Formula & Space group & System & Method & Result & experiment \\
\hline
AgNb2Se4 & P3m1, #156 & - & r²SCAN+rVV10 & D_calc 6.79 g cm⁻³; decomposition energy (negative if stable) 38 meV atom⁻¹; cohesive energy of the solid 4.76 eV atom⁻¹; total density of states (TDOS) at EF 0.50 per eV per atom & - \\
CaPdSn2 & Cmcm, #63 & - & r2SCAN & D_calc 6.86 g cm⁻³; decomposition energy (negative if stable) -10 meV atom⁻¹; cohesive energy of the solid 3.86 eV atom⁻¹; total density of states (TDOS) at EF 0.31 per eV per atom & - \\
SrCaCd & P4/nmm, #129 & - & r²SCAN+rVV10 & D_calc 3.71 g cm⁻³; decomposition energy (negative if stable) 8 meV atom⁻¹; cohesive energy of the solid 2.07 eV atom⁻¹; total density of states (TDOS) at EF 0.90 per eV per atom & - \\
MgSc2S3 & Immm & - & r2SCAN & D_calc 3.29 g cm⁻³; decomposition energy (negative if stable) 72 meV atom⁻¹; cohesive energy of the solid 5.01 eV atom⁻¹; total density of states (TDOS) at EF 0.42 per eV per atom & - \\
Pr2B5 & C2/c, #15 & - & r2SCAN & D_calc 5.71 g cm⁻³; decomposition energy (negative if stable) -6 meV atom⁻¹; total density of states (TDOS) at EF 0.24 per eV per atom & - \\
wurtz-stannite Li2CdSnS4 & - & - & r²SCAN+rVV10 & D_calc 3.45 g cm⁻³; decomposition energy (negative if stable) -11 meV atom⁻¹; cohesive energy of the solid 3.54 eV atom⁻¹ & - \\
CaCu6O8 & Fm-3m, #225 & - & r²SCAN+U & D_calc 4.71 g cm⁻³; decomposition energy (negative if stable) 100 meV atom⁻¹; total density of states (TDOS) at EF 0.21 per eV per atom & - \\
Sr2PtZn3 & Cm, #8 & - & r2SCAN & D_calc 6.63 g cm⁻³; decomposition energy (negative if stable) 25 meV atom⁻¹; cohesive energy of the solid 2.77 eV atom⁻¹; total density of states (TDOS) at EF 0.57 per eV per atom & - \\
LiMgZr & P4/nmm & - & r2SCAN & D_calc 3.11 g cm⁻³; decomposition energy (negative if stable) 17 meV atom⁻¹; cohesive energy of the solid 3.01 eV atom⁻¹; total density of states (TDOS) at EF 0.53 per eV per atom & - \\
LiTaIr2 & Fm-3m, #225 & no spin & r2SCAN & D_calc 16.62 g cm⁻³; cohesive energy of the solid 6.62 eV atom⁻¹; total density of states (TDOS) at EF 0.054 per eV per atom & - \\
Ba2CuZn & P6_3/mmc, #194 & - & rev-vdW-DF2 & D_calc 4.64 g cm⁻³; decomposition energy (negative if stable) -2 meV atom⁻¹; total density of states (TDOS) at EF 0.88 per eV per atom & - \\
CaY3Ag4 & P4/mmm & - & r²SCAN+rVV10 & D_calc 6.49 g cm⁻³; decomposition energy (negative if stable) 10 meV atom⁻¹; cohesive energy of the solid 3.79 eV atom⁻¹; total density of states (TDOS) at EF 0.63 per eV per atom & - \\
elpasolite K2NaScF6 & Fm-3m, #225 & - & r2SCAN & D_calc 2.89 g cm⁻³; decomposition energy (negative if stable) -28 meV atom⁻¹; cohesive energy of the solid 4.78 eV atom⁻¹ & - \\
CuCo4Se8 & F-43m, #216 & - & r2SCAN & D_calc 6.41 g cm⁻³; decomposition energy (negative if stable) 27 meV atom⁻¹; cohesive energy of the solid 3.63 eV atom⁻¹; total density of states (TDOS) at EF 0.66 per eV per atom & - \\
AlSiS & R-3m & - & r²SCAN+D4 & D_calc 2.25 g cm⁻³; decomposition energy (negative if stable) 23 meV atom⁻¹ & - \\
α-iodic acid & - & - & r²SCAN+D4 & D_calc 4.79 g cm⁻³; decomposition energy (negative if stable) 0 meV atom⁻¹ & density 4.63 g/cm³ (single crystal, 293 K, ultrasonic velocity) \\